crystal; case; functional; remark; ¹⁷O C_Q [MHz]
amorphous InGaZnO4; "O atom (bonded to 1 In, 1 Ga and 1 Zn; 3.10 Å from the defect) at an O vacancy (charge 0; the missing O was bonded to 2 Ga and 1 Zn; nearest metals Ga at 1.3 Å, Zn at 1.9 Å, Ga at 2.5 Å, Ga at 3.1 Å and Zn at 3.4 Å)"; LAK on r²SCAN geometries; "such values missed their lab check; a learned potential made the glass"; 3.95